{"formula": "Al1 As6 Ga4 In1", "sg": "P3m1", "xc": "DFT-LDA", "remark": "doubtful: the gap is so narrow that the bands may be crossed or inverted", "calculated minimum vertical band gap [eV]": 0.088}
{"formula": "Al1 Ga2 In1 O6", "sg": "R3", "case": "R3 atomic arrangement with 100% mixed pairs", "xc": "DFT (PBE)", "volume [A^3/atom]": 11}
{"formula": "Sn2GeSiO8", "sg": "I-4", "xc": "DFT (PBE)", "ΔHf [eV atom⁻¹]": -1.7}
{"formula": "O6 Pb2 Sn1 Ti1", "sg": "P4/mmm", "case": "under 10 GPa pressure", "xc": "DFT (PBEsol)", "volumetric strain [%]": -4.954}
{"formula": "Ca1 Hf2 O6 Sn1", "sg": "P4/mmm", "xc": "SevenNet-l3i5 (machine-learned potential)", "volume [A^3/atom]": 14}
{"formula": "Al2 O6 Sc1 Y1", "sg": "P4/mmm", "xc": "DFT (PBE)", "volume [A^3/atom]": 10}
{"formula": "Li2 Nb1 O6 Ta1", "sg": "R3̄", "case": "(0001) in-plane biaxial strain of +0.8%", "xc": "DFT (PBE)", "hole eff. mass (directional harmonic avg.) [m_e]": 1.757}
{"formula": "FeO", "sg": "F-43m", "case": "on the lattice of FeN", "xc": "DFT-LDA", "remark": "doubtful", "near-EF spin polarization [%]": 20.71}
{"formula": "Pt4 Si3 V1", "sg": "Pm", "xc": "DFT (PBEsol)", "ΔHf [eV atom⁻¹]": -0.5}
{"formula": "Nb1 O6 Sr2 Ti1", "sg": "I4/m", "xc": "r²SCAN+rVV10", "remark": "doubtful: it includes the strain energy of another functional's geometry", "ΔHf [eV atom⁻¹]": -3.3}
{"formula": "Ga2 In1 P3", "sg": "I4̄m2", "case": "-2.4% uniaxial strain parallel to [100]", "xc": "MACE-MPA-0 (machine-learned potential)", "total energy per atom referenced to zero strain [meV per atom]": 4.383, "uniaxial stress (tension positive) [GPa]": -2.582}
{"formula": "Au2 Li1", "sg": "P3̄m1", "case": "(0001) in-plane biaxial strain of +1.2%", "xc": "DFT (PBEsol)", "lattice parameter along the a axis [Å]": 2.858, "unit cell dimension c [Å]": 6.792, "ρ [g/cm3]": 13.86, "average nearest-neighbour interatomic distance [Å]": 2.691, "shortest bond length from Li to its first coordination sphere [Å]": 2.691, "d_max from Li to its first coordination shell [Å]": 2.858}
{"formula": "Mn3Cu3CdAl5", "sg": "P4mm", "xc": "WC", "DOS near EF (about ±0.4 eV) [states/eV per atom]": 0.473, "near-EF spin polarization [%]": -23.63, "maximum local spin moment [μB]": 2.604}
{"formula": "rhombohedral molybdenum disulfide", "case": "(0001) in-plane biaxial strain of -1%", "xc": "PBE+D3(BJ)", "calculated band-gap energy [eV]": 0.8}
{"formula": "B2 ZrRu", "sg": "Pm3̄m", "case": "under 12 GPa pressure", "xc": "WC", "DOS near EF (about ±0.2 eV) [states/eV per atom]": 0.296, "Fermi-surface average of vF [10⁵ m/s]": 6.633, "ħω_p (directional average) [eV]": 5.183, "ρ × λ (directional average) [10⁻¹⁶ Ω m²]": 14.74}
{"formula": "TiTaNb5N7", "sg": "I4mm", "case": "at 2 GPa", "xc": "DFT (PBE)", "volumetric strain [%]": -0.652}
{"formula": "Ge3 Ru4 Si1", "sg": "R3", "case": "(0001) in-plane biaxial strain of -0.5%", "xc": "PBE0@PBE", "remark": "doubtful: the step to a band edge, which was taken from another method's bands, may not hold here", "calculated band-gap energy [eV]": 0.7}
{"formula": "Al4 As2 P1 Sb1", "sg": "Pmm2", "case": "in the Ga₄PAs₂Sb lattice", "xc": "DFT (PBEsol)", "average nearest-neighbour interatomic distance [Å]": 2.431, "mean Al-site bond distance (CN = 4) [Å]": 2.478}
{"formula": "TiSiO4", "sg": "P4122", "xc": "r2SCAN meta-GGA", "remark": "doubtful", "average electron effective mass [m_e]": 2.49}
{"formula": "rhombohedral barium titanate", "xc": "revPBE", "average electron effective mass [m_e]": 0.95, "experiment": "BaTiO3 (P4mm): electron mass = 6.5 m_e (n-type)"}
{"formula": "B2 Ga1 Sb3", "sg": "Cc", "xc": "DFT (PBEsol)", "calculated minimum vertical band gap [eV]": 0.787}
{"formula": "Cd2 Se4 Te1 Zn3", "sg": "Imm2", "case": "(001) in-plane biaxial strain of +3%", "xc": "HSEsol", "calculated minimum vertical band gap [eV]": 1.318}
{"formula": "Se4 Ta1 Ti1", "sg": "P6̄m2", "xc": "PBE+D3(BJ)", "ΔHf [eV atom⁻¹]": -0.9}
{"formula": "Fe4 Ge1 Si3", "sg": "R3", "xc": "MACE-MPA-0 (machine-learned potential)", "B0 [GPa]": 172}